{"compound": "Li2MnGeSe4", "space_group": "I-42m, No. 121", "system": "parallel magnetic moments", "method": "PBEsol+U", "largest on-site spin moment [Bohr magnetons]": 4.580}
{"compound": "Ni2Si", "space_group": "Pnma", "method": "SCAN+rVV10", "average DOS within approximately ±0.4 eV of the Fermi level [states/eV per atom]": 0.391}
{"compound": "KAu2PSe4", "space_group": "I222, No. 23", "method": "GGA-PBEsol", "CBM effective mass [m_0]": 0.66}
{"compound": "Ti2V3Rh", "space_group": "R-3m, No. 166", "method": "r2SCAN+D3(BJ)-ATM", "volume per atom [Å³/atom]": 14.6}
{"compound": "Ti3RuCoCu", "space_group": "I4/mmm, No. 139", "system": "ordered, space group I4/mmm, 80% unlike pairs", "method": "PBEsol+DMFT", "calculated band gap Eg [eV]": 0.00}
{"compound": "LaPt4CuGa2", "space_group": "C2/m", "method": "MS-PBEl", "remark": "doubtful: it includes the strain energy of another functional's geometry", "E_f [eV per atom]": -0.74}
{"compound": "BiNiO3", "space_group": "R3c", "method": "PET-OMAD-S (machine-learned potential)", "bulk modulus K [GPa]": 141}
{"compound": "VCoSi", "space_group": "F-43m, No. 216", "method": "GGA-PBEsol", "hole effective mass (harmonic mean over directions) [m_0]": 0.671, "arithmetic mean of the Voigt and Reuss shear moduli [GPa]": 113.7, "E_Hill [GPa]": 289.1, "elastic stiffness coefficient c11 [GPa]": 354.1, "elastic stiffness coefficient c12 [GPa]": 139.2}
{"compound": "Mn2Fe3AlS8", "space_group": "R-3m, No. 166", "method": "r2SCAN+rVV10", "E_f [eV per atom]": -0.88}
{"compound": "Eu2BiSb2", "space_group": "Immm, No. 71", "system": "at p = 2 GPa", "method": "N12", "average DOS within approximately ±0.2 eV of the Fermi level [states/eV per atom]": 1.022, "spin polarisation near the Fermi level [%]": 64.18, "largest on-site spin moment [Bohr magnetons]": 6.603}
{"compound": "Cd2Mg2SSe3", "space_group": "P3m1", "method": "PET-OMAD-S (machine-learned potential)", "remark": "without LO-TO splitting", "highest optical phonon frequency at Γ [cm^-1]": 343}
{"compound": "TiNBr", "space_group": "R-3m, No. 166", "system": "ε_biax = +1.5% in the (0001) plane, all other strains zero", "method": "PET-OMat-S+D3(BJ) (machine-learned potential)", "strain-induced change in total energy [meV atom⁻¹]": 4.671, "mean in-plane stress σ∥ (positive = tensile) [GPa]": 2.999}